DFT results

[HSE12] Si3GeC4 (#38): theoretical band gap = 3.13 eV
[HSE06] NbPt4Pd2, (110) film, about 11 Å thick (on the ordered crystal's own axes), with Zn for the outermost Pd: theoretical band gap = 0.00 eV